Task: estimate the PBEsol result for the RhIr$_2$Cr(1 0 0) surface (I$\bar{4}$m2, No. 119) (7.5 Å thick film).
Answer: average DOS within approximately ±0.2 eV of the Fermi level 1.154 states/eV per atom, electron spin polarization in an energy window around E$_F$ 23.42 % and highest spin magnetic moment among all atomic sites 2.332 μ_B

Q: What does r2SCAN+SOC give for a neutral W vacancy (next to 7 Nb and 1 W) in W$_3$Nb$_{13}$ (Amm2, No. 38) (32-atom simulation cell, Nb-rich chemical potentials) (remark: doubtful: it includes the strain energy of another functional's geometry)?
A: The formation energy E$_f$ is 2.81 eV.